* NiTi13Sn2O32 (space group Immm): r²SCAN+U (remark: the magnetic order is undecided) maximum local moment m_max 0.73 μ_B, net magnetization 0.01 T, magnitude of the spin polarisation of the Fermi-level density of states 23 %, magnetic energy difference ΔE = E_other − E_FM (lowest-energy other order) 0.0 meV per magnetic atom
* K3Ir5In2Sn8 (space group P-3m1), no spin: r²SCAN+rVV10 E_f -0.24 eV/atom
* W5RuOsIr5 (space group P2/m): r2SCAN atomic volume 14.7 Å^3/atom
* CaFe3Ni2 (space group P6/mmm): r2SCAN maximum local moment m_max 2.95 μ_B, net magnetization 1.27 T, magnitude of the spin polarisation of the Fermi-level density of states 69 %, magnetic energy difference ΔE = E_other − E_FM (lowest-energy other order) 52 meV per magnetic atom
* K3Co2TaN4 (space group P-1): r2SCAN total magnetic moment per atom 0.00 μB per atom
* AgRu(SO4)2 (space group C2/m): r2SCAN atomic volume 12.7 Å^3/atom
* GaAlSb2 (space group P-4m2): an optimally tuned hybrid with spin-orbit coupling calculated electronic band gap 0.93 eV
* BaInSe (space group P4/nmm), (001) surface plane: r²SCAN+rVV10 γ_surf 0.39 J/m2
* Ca3LaFe8As8 (space group P4/mmm): r2SCAN E_f -0.61 eV/atom
* KSc(CO3)2 (space group R-3), B on the C site: r²SCAN, against HSE06's band edges defect acceptor level above the valence band edge 2.11 eV, deepest defect level measured from the nearest band edge 2.11 eV
* manganese monogermanide (space group P63/mmc), (10-10) surface plane: r2SCAN workfunction 4.71 eV
* Cs2K2MgIn2As4 (space group Pccm): a learned potential, on slabs that it relaxed and DFT didn't weighted surface energy ⟨γ⟩ from the Wulff construction (slabs optimised with an ML potential, not with DFT) 0.20 J/m2, surface area share of the dominant form in the equilibrium morphology (slabs relaxed by ML potential, not DFT) 48 %, Wulff shape flatness (MLIP-relaxed slabs, no DFT relaxation) 1.14, elongation of the equilibrium crystal shape from slabs relaxed with a machine-learned potential rather than DFT 3.36, ECS sphericity from MLFF-relaxed slabs without DFT relaxation 0.70
* beta′-arsenic tritelluride: r²SCAN+rVV10 shear modulus 20 GPa, elastic modulus 48 GPa
* Hf2HS (space group P4/nmm): r²SCAN+rVV10 total magnetic moment per atom 0.00 μB per atom
* SrZn2F6 (space group P-31m): r2SCAN volumetric mass density 4.34 g/cm^3, E_hull (compound itself excluded from the hull) 12 meV per atom, cohesive energy E_c 4.24 eV/atom
* CsAlTa8SiTe8 (space group P4): r²SCAN+rVV10 total magnetic moment per atom 0.00 μB per atom